| Formula | System | Functional | Remark | Atoms-in-molecules (AIM) charge on the In undergoing attack [e] | q_Bader(leaving O) [e] |
|---|---|---|---|---|---|
| amorphous phase of InGaZnO4 | reaction In-O + HBr → In-Br + H-O of one molecule with one In-O bond, at one 2.09 Å bond picked for a low transition state, with the attacked In bonded to 5 O, and the leaving O to 1 Zn and 2 In at angles of 93° and 132° to the bond, before the molecule comes | r2SCAN+rVV10 | a learned potential made the glass | 1.92 | -1.24 |